When LaY2In3Se6 (space group No. 15) is calculated with PBEsol, the ΔE_f is -1.29 eV per atom.

When ordered W0.5Mo0.5O3 (space group No. 156) (P3m1 chemical order, 33% hetero-pairs) is calculated with DD-RSH-CAM, the calculated band-gap energy is 3.81 eV.

We ran HSE06 on RbLiCrO4 (space group No. 173) and found that its calculated band-gap energy is 4.56 eV.

When PbRhO3 (space group P63/mmc) is calculated with HSE06, the ΔE_f is -0.66 eV per atom.

We ran vdW-DF2 on Ti2RuNi2Pt5 (space group No. 123) and found that its electronic DOS in a window of about ±0.2 eV centered on the Fermi energy is 1.294 states/eV per atom, its spin polarization ratio near the Fermi energy is -11.93 % and its largest on-site spin moment is 0.251 Bohr magnetons.

We ran PBE+U on GdIrC2 (space group Pnma) and found that its mean atomic volume is 12.6 Å^3/atom.

When CoRu2Ni (space group P4/mmm) is calculated with BLYP+SOC, the electronic DOS in a window of about ±0.2 eV centered on the Fermi energy is 1.340 states/eV per atom, the largest on-site spin moment is 0.795 Bohr magnetons and the magnitude of the largest atomic orbital magnetic moment is 0.031 Bohr magnetons.

We ran PBEsol on MgPd5Cd2 (space group No. 139) and found that its single-crystal elastic constant C33 is 160.4 GPa, its single-crystal elastic constant C44 is 91.65 GPa, its ν (Hill average) is 0.357, its longitudinal wave velocity of the polycrystalline aggregate is 4.461 km s⁻¹, its transverse sound velocity v_t of the polycrystalline aggregate is 2.106 km s⁻¹ and its Debye temperature from elastic constants is 281.7 K.